Computed values

bare InAs(110), etch step *InCl + Cl2(g) → *InCl-Cl + Cl (on 1 As), where Cl is shared with In (Cl2 splitting its Cl-Cl bond; once the site has reacted with 1 Cl2), 1.57 nm² cell; rev-vdW-DF2//r2SCAN+rVV10 (remark: not checked against measurements; a barrierless path may exist; a higher saddle may lie on the way; a lower path may exist; the saddle covers only a later part of the step); activation energy referenced to the starting configuration of the path 0.32 eV; transition state energy with respect to the separated reactants -2.13 eV
Ge(111), with one H on each top Ge atom, etch step (*Ge)GeF3 + HF(g) + NH3(g) → *GeH + GeF4(g) + NH3(g) (HF breaking the last Ge-Ge back bond, with NH3 as the proton's relay; once the site has reacted with 2 HF), 1.25 nm² cell; rev-vdW-DF2//r2SCAN+rVV10 (remark: r2SCAN+rVV10 missed its lab check on barriers; a higher saddle may lie on the way; a lower path may exist; the saddle covers only a later part of the step); reaction barrier measured from the adsorbed initial state 1.43 eV; TS energy relative to isolated reactants 0.35 eV
iodine-passivated Si(100)-2×1 surface with one iodine atom on each dimer atom, etch step (*Si)2(*SiI)SiI + NH3(g) → (*Si)2(*SiI)Si(NH2) + HI(g) (NH3 replacing I), 1.18 nm² surface cell; HSE06-D3(BJ)//r2SCAN+rVV10 with a ωB97M-V cluster correction (remark: r2SCAN+rVV10 missed its lab check on barriers; a higher saddle may lie on the way; includes the strain of a crowded layer); reaction barrier measured from the adsorbed initial state 0.70 eV; TS energy relative to isolated reactants 0.57 eV; backward barrier from a reaction intermediate 0.75 eV
α-cristobalite SiO2 cut along the (101) plane and hydroxylated to 4.9 Q³ Si–OH groups per nm², etch step (*O)3SiF + HCl(g) + H2O(g) → (*O)2SiClF + *OH + H2O(g) (HCl breaking the Si-O back bond, with H2O as the proton's relay), 1.63 nm² surface cell; HSE06-D3(BJ)//r2SCAN+rVV10 (remark: r2SCAN+rVV10 missed its lab check on barriers; a higher saddle may lie on the way; a proton is already shared or passed in the adsorbed state); reaction barrier measured from the adsorbed initial state 1.95 eV